[rev-vdW-DF2] surface step Co(CH2CHCH)(ads) → Co(ads) + CH2CHCH(ads) on CoSi2(111) with Si termination (remark: the barrier may be too low, as DFT didn't follow the whole path): Co–C distance in the transition state, breaking bond = 3.26 angstrom, TS imaginary mode frequency with a frozen slab (absolute value) = 24 cm^-1, net Bader charge on the adsorbate in the activated complex = -1.02 e, ZPE correction to the forward barrier = -0.03 eV
[rev-vdW-DF2] Co(CH2CHCH2)(CO)* → Co(CO)* + CH2CHCH2* on Co(0001) (remark: DFT didn't follow the whole path): Co–C distance in the transition state, breaking bond = 2.97 angstrom, TS imaginary mode frequency with a frozen slab (absolute value) = 155 cm^-1, net Bader charge on the adsorbate in the activated complex = -0.89 e, ZPE correction to the forward barrier = -0.05 eV